Within rev-vdW-DF2, the band of the O-H stretch of hydrogen-bonded OH bonded to Hf and Si (one mode per cell) at the reacting site before the step O-H* + O-HfI3* → (O)2HfI2* + HI (earlier: HfI4 binds at O-H and loses I as HI) on amorphous SiO2 with 4.1 OH/nm² (A_cell = 1.5 nm²) (remark: not checked against measurements; one small patch, and a learned potential made the glass) is found to have a surface-normal component of the infrared intensity per cell of 130 km/mol.